Simulation summary

| crystal | symmetry | system | observed | method | result |
|---|---|---|---|---|---|
| C₆Nb₃Si₂Ti | P3m1 | - | - | r2SCAN | E_f -0.15 eV/atom |
| Tl-2201 (Ba₂CuO₆Tl₂) | I4/mmm | ε_[001] = -1%, uniaxial | - | PET-OMAD-S (machine-learned potential) | strain energy E_s 0.440 meV atom⁻¹; uniaxial stress σ (positive in tension) -0.905 GPa |
| Pd | Fm3̄m | - | a = 3.89 Å (fcc), density = 12.02 g/cm³ (cubic, 293 K) | PBEsol | lattice constant a 3.879 Å; density 12.11 g/cm^3; avg. NN distance r_NN 2.743 Å |
| C₂Ge₃Sn₃ | R3m | - | - | revPBE | electronic density of states near the Fermi level (within about 0.2 eV) 0.215 states/eV per atom |